bare Ru(0001) vs. a-SiO2 (4.1 OH/nm²), initial uptake of bis(cyclopentadienyl)dihydridomolybdenum with no inhibitor, 10 Pa precursor partial pressure by transition-state theory on r2SCAN+rVV10 (no better than guessing on published processes) (remark: this method missed its lab check on sticking probabilities; first steps on ideal surfaces, not a film's selectivity; one patch of a glass that a learned potential made; the slab has a lower form; this approach missed its lab check on selectivity; uptake on Ru(0001) may be too high; uptake on SiO2 may be too high) => log10 of the ratio of the uptake rate on Ru(0001) to that on SiO2 at 350 °C 6.5